Calculated properties

MS0 run on Hf₃Zr₃AuSb₂ (P31m, trigonal), Pb-on-Sb substitution, 1 in 6 finished: average DOS within approximately ±0.4 eV of the Fermi level = 0.658 states/eV per atom
r2SCAN+rVV10 run on Cu₄TeSe₅ (Pmmn, orthorhombic), Bi-on-Se substitution (next to 4 Cu), 1 in 20 finished: average DOS within approximately ±0.4 eV of the Fermi level = 0.542 states/eV per atom
HSE run on Mg₄Au₂Ag₃ (P3̄m1, trigonal) finished: average DOS within approximately ±0.4 eV of the Fermi level = 0.236 states/eV per atom
GGA-PBEsol run on Ba₄Sn₃Ge₉ (Cm, monoclinic) finished: average DOS within approximately ±0.4 eV of the Fermi level = 0.428 states/eV per atom
GGA-PBEsol run on HfIrRh₂ (P4/mmm, tetragonal), Pt-on-Rh substitution, 1 in 16 finished: average DOS within approximately ±0.4 eV of the Fermi level = 0.820 states/eV per atom
BLYP run on Ti₆PdIn (Pm3̄, cubic), neutral vacant In site, 32-atom cell finished: average DOS within approximately ±0.4 eV of the Fermi level = 1.449 states/eV per atom
GGA-PBEsol run on TiNi2Al (Fm-3m) finished: average DOS within approximately ±0.4 eV of the Fermi level = 0.771 states/eV per atom
GGA-PBEsol run on CaYPd₆ (P4/mmm, tetragonal), Zr-on-Ca substitution, 1 in 4 finished: average DOS within approximately ±0.4 eV of the Fermi level = 0.731 states/eV per atom
r²SCAN run on Sc₈As₃Te₄S (R3̄m, rhombohedral) finished: average DOS within approximately ±0.4 eV of the Fermi level = 0.471 states/eV per atom
MGGAC run on Ti₂Pt₉Ge (P4/mmm, tetragonal) (remark: doubtful: the average over energy may be far from the value at the Fermi level itself, and can even change the other way) finished: average DOS within approximately ±0.4 eV of the Fermi level = 0.456 states/eV per atom
GGA-PBEsol run on Y₉ZrIn₆ (P1, triclinic), far pair finished: average DOS within approximately ±0.4 eV of the Fermi level = 1.015 states/eV per atom, E(pair) − E(isolated defects) = 0.664 eV
GGA-PBEsol run on Cu9SbAs2S12 (I-42m), Ge substituting for As, 1 in 4 (remark: doubtful: it relaxed to a cell whose proportions differ from the given one's by over 8%) finished: average DOS within approximately ±0.4 eV of the Fermi level = 0.316 states/eV per atom
r²SCAN run on ZrAg₂In (Fm3̄m, cubic), neutral vacant In site, 32-atom cell finished: average DOS within approximately ±0.4 eV of the Fermi level = 0.370 states/eV per atom
GAM run on SrAuBi (F-43m), neutral Au vacancy, 24-atom cell finished: average DOS within approximately ±0.4 eV of the Fermi level = 0.259 states/eV per atom
r²SCAN run on infinite-layer BaCuO₂, neutral vacant O site, 32-atom cell finished: average DOS within approximately ±0.4 eV of the Fermi level = 0.196 states/eV per atom
r2SCAN+D3(BJ) run on SnPt₃Se₈ (P3̄m1, trigonal) finished: average DOS within approximately ±0.4 eV of the Fermi level = 0.137 states/eV per atom